Compound	Space group	Method	Result
C₁₀H₁₄O₃Se	P-1	r2SCAN+rVV10	valence-band separation Ev1 − Ev2 0.15 eV
AgAuTe₂	P4/mmm	r²SCAN	mean Bader charge on silver atoms 0.18 e; mean Bader charge on gold atoms -0.21 e; mean Bader charge on tellurium atoms 0.01 e
ferroelectric perovskite cadmium titanate	Pna2₁	r²SCAN	Bader volume averaged over Cd sites 13.4 Å3; Bader volume averaged over Ti sites 6.8 Å3; Bader volume averaged over O sites 11.7 Å3
Pd13Pt3	Amm2	r²SCAN	abs(m_spin) on Pd (SOC) 0.33 μB; abs(m_spin) on Pt (SOC) 0.38 μB; net spin moment with SOC 5.22 μB per formula unit